With r²SCAN+rVV10, we obtain for In₂Ag₉Au in Cmmm, orthorhombic (+1.6% uniaxial strain along [100], other dimensions held) a calculated band gap E_g of 0.00 eV. Calculations on Al₂NAs in P3m1, trigonal (on the lattice of Al2NP) with r²SCAN+D3(BJ) yield a calculated band gap E_g of 0.00 eV.